DFT results

AlNi3La2Ge4 (C222), silicon dopant on a germanium site (SiGe) (site 1 of 3), 1 in 12 by MACE-MPA-0 (machine-learned potential) → substitution energy -0.23 eV
ordered Ta0.25Nb0.75Fe2 (R3m), manganese dopant on an iron site (MnFe) (site 2 of 4), 1 in 32 by r²SCAN → substitution energy 0.05 eV
In3Zn8La3 (C2/m), lead dopant on an indium site (PbIn) (8-fold site), 1 in 6 by LDA (remark: doubtful: it includes the strain energy of another functional's geometry) → substitution energy 0.20 eV
Cu2GeS3 (Imm2), lead dopant on a germanium site (PbGe), 1 in 5 by optB88-vdW (remark: doubtful: it includes the strain energy of another functional's geometry) → substitution energy 0.54 eV
wolframite WNiO4, antimony dopant on a nickel site (SbNi), 1 in 4 by AM05 (remark: not the ground state; doubtful: it includes the strain energy of another functional's geometry) → substitution energy 0.24 eV
L12 Co3Ta, platinum dopant on a tantalum site (PtTa), 1 in 8 by GGA-PBEsol (remark: doubtful: the cell isn't fully relaxed) → substitution energy 2.32 eV
L12 Ir3V, titanium dopant on a vanadium site (Ti(V)), 1 in 8 by rev-vdW-DF2 (remark: doubtful: it includes the strain energy of another functional's geometry) → substitution energy -1.12 eV
ZnTe (F-43m), hafnium dopant on a zinc site (HfZn), 1 in 16 by r²SCAN → substitution energy 1.82 eV